First-principles data

compound	case	functional	remark	result
α-cristobalite SiO2(101) surface with 4.9 single silanol groups per nm²	C atom (in C9H23HfN2O; bonded to 3 H and N; 3.0 Å above the adsorbate-free surface's top heavy atom) of the adsorbed product of the step O-Hf(NEtMe)3* + iPrOH → O-Hf(NEtMe)2(OiPr)* + HNEtMe (earlier: Hf(NEtMe)4 binds at O-H and loses NEtMe as HNEtMe), coverage 0.61 per nm²	r2SCAN on r2SCAN+rVV10 geometries	the product may have lower forms	Bader charge on C in the ground state 0.36 e; Bader charge of C with the core hole (hole charge included) -0.76 e; Bader electrons gained by the adsorbate upon core-hole creation (overestimates the charge transfer) 0.09
Mo(110) surface with a 1/2 ML (2×1) oxygen overlayer in threefold sites	C atom (in C6H18N3Ti; bonded to 3 H and N; one of 6 alike) of the adsorbed product of the step Ti(NMe2)4 → Ti(NMe2)3* + NMe2*, coverage 0.89 per nm²	r2SCAN on r2SCAN+rVV10 geometries	the product may have lower forms	Bader charge on C in the ground state 0.36 e; Bader charge of C with the core hole (hole charge included) -0.75 e; Bader electrons gained by the adsorbate upon core-hole creation (overestimates the charge transfer) 0.51; initial-state C 1s CLS range over like atoms (max − min) 0.37 eV
Ru(0001), with a quarter layer of O in hcp hollows (2×2)	C atom (bonded to 3 H and N; one of 8 alike) of intact adsorbed Mo(NMe2)4, coverage 0.99 per nm²	r2SCAN on r2SCAN+rVV10 geometries	partly dissociated, with a bond stretched by over 18%	Bader charge on C in the ground state 0.27 e; Bader charge of C with the core hole (hole charge included) -0.81 e; Bader electrons gained by the adsorbate upon core-hole creation (overestimates the charge transfer) 0.63; initial-state C 1s CLS range over like atoms (max − min) 0.85 eV
Si(100)-(2×1), with one H on each dimer atom	C atom (in C6H10; bonded to 2 C, and to Si of the surface; one of 2 alike) of reacted 3-hexyne (inserted into a surface Si-Si bond), coverage 0.85 per nm²	r2SCAN on r2SCAN+rVV10 geometries	other products may be lower	Bader charge on C in the ground state -0.61 e; Bader charge of C with the core hole (hole charge included) -1.45 e; Bader electrons gained by the adsorbate upon core-hole creation (overestimates the charge transfer) 0.44